Simulation summary

When BiInAsSb (space group R3m) (using the BiAlAsSb cell parameters) is calculated with r2SCAN+SOC (remark: doubtful), the avg. Fermi velocity vF is 10.17 10⁵ m/s.
When Zn4SSe3 (space group Cm) (46% unlike-species pairs, Cm ordering) is calculated with r²SCAN, the volume is 21.9 Å^3/atom.
We ran GGA-PBE on TaNb3Se6 (space group Pm) (+1% biaxial strain in the (001) plane) and found that its density of states within about 0.2 eV of the Fermi energy is 0.497 states/eV per atom, its ΔE vs. the undeformed cell is 1.612 meV per atom and its average in-plane stress (tensile positive) is 1.125 GPa.
We ran PBE+U on MnCu2O3 (space group Pmmn) and found that its magnetic moment is 0.00 μ_B/atom.
When PtPdNi2Ge4 (space group Pm) (-1.5% uniaxial strain along [010]) is calculated with PET-OMat-S (machine-learned potential), the ΔE vs. the undeformed cell is 0.710 meV per atom and the uniaxial tensile stress (negative in compression) is -0.955 GPa.
We ran GGA-PBEsol on Re4As6S3 (space group R3m) (+2% [11-20] uniaxial strain) (remark: doubtful) and found that its density of states within about 0.4 eV of the Fermi energy is 0.107 states/eV per atom.
We ran rev-vdW-DF2 on Nb2SSeTe2 (space group P3m1) and found that its density of states within about 0.2 eV of the Fermi energy is 1.179 states/eV per atom.
When spinel zinc gallate (+1% [111] uniaxial strain) is calculated with GGA-PBEsol, the volume is 10.4 Å^3/atom.